Q: What does PBE0-D3(BJ)//ωB97X-D3(BJ) give for the gas-phase reaction Ru(tmm)(CO)2 + HOSiH2OSiH2OH → RuH(OSiH2OSiH2OH)(tmm)(CO)2 (second reactant: a molecular model of a pair of neighbouring silanols; surface modeled: silica; tmm: trimethylenemethane) (remark: not checked against measurements; the pair has a much lower bound form, so the molecule may stay on the site instead; the new group bends back onto the metal, which a surface may not allow; a species has a lower, rearranged form; a species is a high-lying triplet, not what would really form)?
A: The reaction enthalpy ΔH_r (298 K) is 111.2 kJ/mol.

Q: What does ωB97M(2)//PBE0-D3(BJ) give for the gas-phase reaction Zn(NEt2)2 → ZnH(NEt2) + EtN=CHMe (remark: not checked against measurements)?
A: The ΔrH(298 K) is 90.3 kJ/mol.

Task: estimate the ωB97M-V//PBE0-D3(BJ) result for the gas-phase reaction Sn(tBu)(NMe2)3 → SnH(NMe2)3 + Me2C=CH2 (remark: not checked against measurements).
Answer: ΔrH(298 K) 88.9 kJ/mol, reaction Gibbs energy, Δ_rG, at T = 298 K and p = 1 bar 35 kJ/mol, reaction Gibbs energy, Δ_rG, at T = 500 K and p = 1 bar -4 kJ/mol and reaction Gibbs energy, Δ_rG, at T = 700 K and p = 1 bar -42 kJ/mol

Q: What does CCSD(T)//PBE0-D3(BJ) give for the gas-phase reaction B(OMe)3 + NH3 → B(NH2)(OMe)2 + MeOH (remark: not checked against measurements)?
A: The ΔrH(298 K) is 38.7 kJ/mol.

Q: What does ωB97M-V//PBE0-D3(BJ) give for the gas-phase reaction CH3N(CH3)CHCHN(CH3)CH3 → 2 CH3N(CH)CH3 (remark: not checked against measurements)?
A: The heat of reaction, ΔH, at 298 K is 348.6 kJ/mol.

Q: What does CCSD(T)//ωB97X-D3(BJ) give for the gas-phase abstraction pathway from GeH₄ + OH to GeH₃ + H₂O?
A: The reaction enthalpy ΔH_r (298 K) is -134.3 kJ/mol.

Task: estimate the CCSD(T)//PBE0-D3(BJ) result for the gas-phase reaction HfI4 + H2O → HfI3(OH) + HI (remark: not checked against measurements).
Answer: ΔrH(298 K) -3.4 kJ/mol

Q: What does ωB97M-V//PBE0-D3(BJ) give for the gas-phase reaction CH3CH(CH3)NCHCH3 → CH3CHCH3 + CH3CHN (remark: not checked against measurements)?
A: The heat of reaction, ΔH, at 298 K is 311.7 kJ/mol.

Q: What does ωB97M-V//PBE0-D3(BJ) give for the gas-phase reaction WOBr4 + H2 → W(O)HBr3 + HBr (remark: not checked against measurements)?
A: The ΔrH(298 K) is 49.0 kJ/mol, the reaction Gibbs energy, Δ_rG, at T = 298 K and p = 1 bar is 36 kJ/mol, the reaction Gibbs energy, Δ_rG, at T = 500 K and p = 1 bar is 28 kJ/mol and the reaction Gibbs energy, Δ_rG, at T = 700 K and p = 1 bar is 21 kJ/mol.

Task: estimate the r2SCAN-D4//ωB97X-D3(BJ) result for the gas-phase ligand exchange AlH(CH3)2 + AlI3 → Al(CH3)2I + AlHI2 (remark: not checked against measurements).
Answer: reaction enthalpy ΔH_r (298 K) -22.5 kJ/mol

Q: What does ωB97M-V//ωB97X-D3(BJ) give for the gas-phase ligand exchange Ru(EtCp)(dmpd) + AlH3 → RuH(dmpd) + AlH2(EtCp) (dmpd: 2,4-dimethylpentadienyl) (remark: not checked against measurements)?
A: The reaction enthalpy ΔH_r (298 K) is 218.1 kJ/mol, the ΔG_r at 1 bar and 100 °C is 196.2 kJ/mol, the ΔG_r at 1 bar and 200 °C is 190.1 kJ/mol, the ΔG_r at 1 bar and 300 °C is 183.9 kJ/mol and the ΔG_r at 1 bar and 400 °C is 177.7 kJ/mol.

Q: What does CCSD(T)//PBE0-D3(BJ) give for the gas-phase reaction CH3NC(CH3)NCH2 → CH3CNCH3 + CH2N (remark: not checked against measurements)?
A: The heat of reaction, ΔH, at 298 K is 310.6 kJ/mol.

Task: estimate the CCSD(T)//ωB97X-D3(BJ) result for the gas-phase ligand exchange Al(CH3CH(CH3)O)(CH3)2 + SiH3N(CH3)2 → Al(CH3CH(CH3)O)(N(CH3)2)(CH3) + SiH3CH3 (remark: not checked against measurements).
Answer: reaction enthalpy ΔH_r (298 K) -41.0 kJ/mol

Task: estimate the ωB97M(2)//PBE0-D3(BJ) result for the gas-phase reaction Al(CH3CH(CH3)O)(CH3)2 → Al(CH3)3 + CH3CHO (remark: not checked against measurements).
Answer: heat of reaction, ΔH, at 298 K 178.8 kJ/mol

Task: estimate the r2SCAN-D4//PBE0-D3(BJ) result for the gas-phase reaction SiH3(NiPr2) + HF → SiH3F + HNiPr2 (remark: not checked against measurements).
Answer: ΔrH(298 K) -90.7 kJ/mol

Q: What does ωB97M-V//PBE0-D3(BJ) in PySCF give for the gas-phase reaction MoHCp(CO)3 → MoH(CO)3 + Cp (remark: not checked against measurements)?
A: The heat of reaction, ΔH, at 298 K is 499.0 kJ/mol.

Task: estimate the ωB97M-V//PBE0-D3(BJ) result for the gas-phase reaction CoF2 + H2 → CoHF + HF (remark: not checked against measurements).
Answer: ΔrH(298 K) 98.0 kJ/mol, reaction Gibbs energy, Δ_rG, at T = 298 K and p = 1 bar 90 kJ/mol, reaction Gibbs energy, Δ_rG, at T = 500 K and p = 1 bar 85 kJ/mol and reaction Gibbs energy, Δ_rG, at T = 700 K and p = 1 bar 81 kJ/mol

Q: What does r2SCAN-D4//ωB97X-D3(BJ) give for the gas-phase protolysis SiH2Cl2 + (CH3)2NNH2 → SiH2ClNHN(CH3)2 + HCl?
A: The reaction enthalpy ΔH_r (298 K) is 24.3 kJ/mol.

Q: What does RPBE//PBE0-D3(BJ) give for the gas-phase reaction AlH2(iPr-amd) → AlH2(CH3) + CH3CH(CH3)NC(CH3)NCHCH3 (iPr-amd: N,N'-diisopropylacetamidinate) (remark: the same calculation in ωB97M-V missed its lab check)?
A: The heat of reaction, ΔH, at 298 K is 204.4 kJ/mol.

Task: estimate the ωB97M(2)//PBE0-D3(BJ) result for the gas-phase reaction SiH3(iBu) → SiH4 + Me2C=CH2 (remark: not checked against measurements).
Answer: ΔrH(298 K) 102.8 kJ/mol

Q: What does r2SCAN+rVV10//PBE0-D3(BJ) give for the gas-phase reaction Al(CH3CH(CH2)CH3)2I → AlI + CH3CH(CH3)CH2CH2CH(CH3)CH3 (remark: not checked against measurements)?
A: The heat of reaction, ΔH, at 298 K is 112.7 kJ/mol.

Q: What does ωB97M-V//ωB97X-D3(BJ) give for the gas-phase silylation Ga(C2H5)3 + SiH4 → Ga(C2H5)2(SiH3) + C2H6 (remark: not checked against measurements)?
A: The reaction enthalpy ΔH_r (298 K) is -30.2 kJ/mol, the ΔG_r at 1 bar and 100 °C is -38.1 kJ/mol, the ΔG_r at 1 bar and 200 °C is -40.3 kJ/mol, the ΔG_r at 1 bar and 300 °C is -42.4 kJ/mol and the ΔG_r at 1 bar and 400 °C is -44.4 kJ/mol.

Q: What does ωB97M(2)//PBE0-D3(BJ) give for the gas-phase reaction CHCCHCCHCHO → CHCCCCHCHO + H (remark: not checked against measurements)?
A: The heat of reaction, ΔH, at 298 K is 340.6 kJ/mol.

Q: What does PW6B95-D3(BJ)//ωB97X-D3(BJ) give for the gas-phase reaction MoCl5 + cyclo[OSiH2OSiH2] → Mo(OSiH2OSiH2Cl)Cl4 (second reactant: a molecular model of a siloxane ring of two Si; surface modeled: silica) (remark: not checked against measurements)?
A: The reaction enthalpy ΔH_r (298 K) is -152.4 kJ/mol.

Task: estimate the PBE0-D3(BJ)//ωB97X-D3(BJ) result for TaI₅ + N₂H₄ → Ta(NH₂NH)I₄ + HI (gas-phase protonolysis) (remark: the same calculation in ωB97M-V missed its lab check on transition metals' reaction enthalpies).
Answer: reaction enthalpy ΔH_r (298 K) -30.4 kJ/mol

Q: What does CCSD(T)//ωB97X-D3(BJ) give for the metathesis reaction InF₃ + Si₂H₆ → InHF₂ + SiH₃SiH₂F in the gas phase (remark: not checked against measurements)?
A: The reaction enthalpy ΔH_r (298 K) is -98.7 kJ/mol.

Task: estimate the r2SCAN-D4//ωB97X-D3(BJ) result for the insertion channel of the gas-phase GeH₂ + GeH₄ reaction leading to GeH₃GeH₃.
Answer: reaction enthalpy ΔH_r (298 K) -205.0 kJ/mol

Q: What does ωB97M-V//ωB97X-D3(BJ) give for the gas-phase ligand exchange CuCl + Si2H6 → CuH + SiH3SiH2Cl (remark: not checked against measurements)?
A: The reaction enthalpy ΔH_r (298 K) is 34.5 kJ/mol, the ΔG_r at 1 bar and 100 °C is 32.3 kJ/mol, the ΔG_r at 1 bar and 200 °C is 31.8 kJ/mol, the ΔG_r at 1 bar and 300 °C is 31.3 kJ/mol and the ΔG_r at 1 bar and 400 °C is 30.8 kJ/mol.

Q: What does CCSD(T)//ωB97X-D3(BJ) give for the gas-phase ligand exchange TiF4 + SiCl4 → TiClF3 + SiCl3F (remark: not checked against measurements)?
A: The reaction enthalpy ΔH_r (298 K) is -31.6 kJ/mol.

Task: estimate the ωB97M(2)//PBE0-D3(BJ) result for the gas-phase reaction HfCp(NMe2)3 + NH3 → HfCp(NH2)(NMe2)2 + HNMe2 (remark: not checked against measurements).
Answer: ΔrH(298 K) 2.4 kJ/mol

Task: estimate the rev-vdW-DF2//PBE0-D3(BJ) result for the gas-phase reaction cyclo[CH2CH2CH2CH2CH2] → cyclo[CH2CH2CH2CH2CH] + H.
Answer: heat of reaction, ΔH, at 298 K 393.6 kJ/mol

Q: What does ωB97M-V//ωB97X-D3(BJ) give for the gas-phase reaction MoO2Br2 + B(OH)(OSiH3)2 → MoO2(OB(OSiH3)2)Br + HBr (second reactant: a molecular model of boron's hydroxyl; surface modeled: silica) (remark: not checked against measurements)?
A: The reaction enthalpy ΔH_r (298 K) is 19.6 kJ/mol, the ΔG_r at 1 bar and 100 °C is 29.5 kJ/mol, the ΔG_r at 1 bar and 200 °C is 33.2 kJ/mol, the ΔG_r at 1 bar and 300 °C is 37.0 kJ/mol and the ΔG_r at 1 bar and 400 °C is 40.9 kJ/mol.